- GaGeP in P3m1: PBEsol transverse speed of sound in a polycrystal 3.360 km/s, elastic Debye temperature 401.3 K
- HgZn3Te3S in Cm: PBEsol transverse speed of sound in a polycrystal 1.822 km/s, elastic Debye temperature 202.3 K